According to optB88-vdW, Pd3Au2In2Sn in R3m, rhombohedral (remark: doubtful: it includes the strain energy of another functional's geometry) has a formation energy of -0.18 eV per atom.

At the DD-RSH-CAM level, a neutral vacant N site (VN) (3-fold site) in AlB4N5 in I-4, tetragonal (supercell of 30 atoms) (remark: doubtful) shows a theoretical widest gap near the Fermi level of 2.381 eV.

At the HISS+SOC level, the (11-20) surface plane of PtCu2Al2 in P3m1, trigonal (4.1 Å thin film) (remark: doubtful) shows a density of states within about 0.2 eV of the Fermi level of 0.458 states/eV per atom.

According to PBEsol, substitutional Cs on the K site (CsK) in K2AuMnBr6 in P-1, triclinic (sublattice concentration 1/6) has a lattice constant a of 7.080 Å, a lattice constant b of 7.080 Å, a lattice constant c of 7.952 Å, a mean distance from the doped site to its 9 nearest neighbours of 3.671 Å and a change in volume per atom of 1.594 %.

At the r2SCAN level, a neutral vacant Fe site (VFe) in ordered LaFeGe0.5Si0.5 in P4mm, tetragonal (24-atom simulation cell, with respect to the elemental phases) shows a formation energy of 0.47 eV.

At the PBEsol level, Fe substituting for Nb in NbMoSe2Te2 in P-6m2 (1 in 4) (remark: doubtful: it includes the strain energy of another functional's geometry) shows a substitution energy of 2.01 eV.

According to PBEsol, YWN3 in C2/c, monoclinic has a volume of 14.8 Å³ per atom.

According to PBEsol, NiPt2AgCu4 in Pmm2, orthorhombic has a bulk modulus of 192 GPa.